Simulation summary

When Sr₂La₂CoRh (space group Amm2) (1 + 1 superlattice) is calculated with GGA-PBEsol, the density of electronic states g(E) within roughly 0.4 eV on either side of the Fermi level is 0.949 states/eV per atom.

When La₂Au₈InAg (space group P-4m2) (2 + 2 superlattice) is calculated with PET-OMat-S (machine-learned potential), the heat of formation is -0.51 eV per atom.

When InAl₂PSb₂ (space group Imm2) is calculated with PBEsol+D3(BJ) (remark: doubtful: it includes the strain energy of another functional's geometry), the heat of formation is -0.11 eV per atom.

When RbKH₂S₂O₆ (space group P1) (1 + 1 superlattice) is calculated with r²SCAN (remark: doubtful), the m_h* (harmonic average over directions) is 4.449 mₑ.

We ran HSE on Hf₂SiGeO₈ (space group I-4m2) (1 + 1 superlattice) and found that its volume per atom is 11.1 Å³/atom.

We ran r²SCAN on Zn₂SiGeP₄ (space group Pc) (2 + 2 superlattice) and found that its mean nearest-neighbour (NN) distance of germanium for a coordination number of 4 is 2.394 Å and its mean nearest-neighbour (NN) distance of silicon for a coordination number of 4 is 2.309 Å.

When ordered ZnGa₀.₅Al₀.₅ (space group C2/m) is calculated with GGA-PBEsol, the density of electronic states g(E) within roughly 0.4 eV on either side of the Fermi level is 0.312 states/eV per atom.

We ran MACE-MPA-0 (machine-learned potential) on RuPtCoNi2Al3 (space group R3m) (1 + 1 superlattice) and found that its volume per atom is 12.9 Å³/atom.

When MnCoSi (space group Pnma) is calculated with rVV10, the magnetic moment per atom is 1.03 μ_B/atom.

When NbMoB₄ (space group P6/mmm) (2 + 2 superlattice) is calculated with GGA-PBEsol, the density of electronic states g(E) within roughly 0.4 eV on either side of the Fermi level is 0.418 states/eV per atom.

When AgGa2S3Br (space group Cm) is calculated with r²SCAN, the computed VBM–CBM gap is 1.77 eV.

When Mg₃Cd₃Se₂Te₄ (space group Cm) is calculated with r²SCAN, the volume per atom is 31.9 Å³/atom.